At the hybrid DFT (HSE06) level, Ba2GdZrO6 (space group C2/m) shows a calculated spin-resolved band gap (one channel) of 5.95 eV.